DFT results

crystal & space group & method & remark & result \\
\hline
MnTaWO$_6$ & P4$_2$nm, no. 102 & r2SCAN+U & - & number of electrons in occupied 3d states per Mn atom 5.1; centre of gravity of the occupied Mn 3d states with respect to the top of the valence band -2.57 eV; number of electrons in occupied 5d states per Ta atom 2.3; centre of gravity of the occupied Ta 5d states with respect to the top of the valence band -5.46 eV; number of electrons in occupied 5d states per W atom 3.2; centre of gravity of the occupied W 5d states with respect to the top of the valence band -4.76 eV \\
Ag3Cl2F & Cmc21 & r2SCAN & - & formation energy per atom -0.8 eV/atom \\
Ti2Pt4Cu3 & C2/m & r2SCAN & - & PDOS(E$_F$) of titanium 3d orbitals per eV per atom of Ti 0.88; PDOS(E$_F$) of platinum 5d orbitals per eV per atom of Pt 0.26; PDOS(E$_F$) of copper 3d orbitals per eV per atom of Cu 0.12 \\
CsNa$_2$LiF$_4$ & Cmcm, no. 63 & HSE06 & - & calculated direct band gap 8.25 eV; calculated band-gap energy (incl. SOC) 8.24 eV \\
Cd5MnBr12 & C2/m & r2SCAN+U+rVV10 & - & b-axis hole effective mass 5.2 m_0; hole band mass in a direction inclined at 5° to [001] 27 m_0 \\
Tm$_2$Ni$_3$B$_6$ & Cmmm, no. 65 & r2SCAN & metallic, and in good metals electrons carry most of the heat & B/G 1.35; longitudinal wave velocity 6.87 km/s; shear sound velocity 4.20 km/s; v$_m$ 4.63 km/s; Θ$_D$ 637 K; minimum lattice contribution to the thermal conductivity 1.8 W m⁻¹ K⁻¹ \\
CeTiSbO$_6$ & P312, no. 149 & HSE06 & - & calculated E$_g$ 2.5 eV \\
ScZrRuRh & P4mm & r2SCAN & - & ω$_p$ 3.60 eV; Fermi velocity v$_F$ (rms) 5.19 ×10⁵ m/s; product of electrical resistivity ρ and carrier mean free path λ 21.2 ×10⁻¹⁶ Ω m²; plasma frequency along the direction where it is lowest 3.02 eV; largest principal plasma frequency 3.86 eV; resistivity × MFP along the best axis 18.0 ×10⁻¹⁶ Ω m² \\
Ga2TeSe4 & I4/m & r2SCAN+rVV10 & - & elastic stiffness constant C$_{16}$ -4.8 GPa \\
Ba$_3$Ag$_4$Bi$_4$ & Immm, no. 71 & r2SCAN+rVV10 & - & ω$_p$ 2.07 eV; Fermi velocity v$_F$ (rms) 5.61 ×10⁵ m/s; product of electrical resistivity ρ and carrier mean free path λ 67.8 ×10⁻¹⁶ Ω m²; plasma frequency along the direction where it is lowest 0.66 eV; largest principal plasma frequency 2.66 eV; resistivity × MFP along the best axis 44.3 ×10⁻¹⁶ Ω m² \\
BiCrI$_6$ & C2, no. 5 & r2SCAN+U+rVV10 & - & electron effective mass parallel to the layers 2.8 m_0; electron effective mass for density of states calculations 1.5 m_0; CB effective density of states at room temperature 4.7e+19 cm⁻³; energy separation to the next conduction band of the same spin 0.15 eV; energy offset to the CBM of the other spin channel 1.71 eV; m$_h$* 1.6 m_0 \\
Ba$_3$Au$_4$Sb$_2$ & C2/m, no. 12 & r2SCAN+rVV10 & - & volume per atom 30 Å3/atom \\
LaY3Co8 & R3m & r2SCAN & - & number of electrons in occupied 3d states per Co atom 7.8; barycentre of the filled part of the Co 3d band referenced to the Fermi energy -2.17 eV \\
Pt3GeBi5 & P31m & r2SCAN+rVV10 & - & average Bader charge of Pt -0.84 e; average Bader charge of Ge 0.31 e; average Bader charge of Bi 0.44 e \\
Y$_2$Pt$_2$In$_3$ & C2/m, no. 12 & r2SCAN & - & formation energy per atom -0.9 eV/atom \\
La$_2$PdZn$_3$Al$_4$ & P-4m2, no. 115 & r2SCAN & - & first-neighbor distance r(Pd–Al) 2.53 Å; first-neighbor distance r(Zn–Al) 2.53 Å; first-neighbor distance r(La–Zn) 3.29 Å \\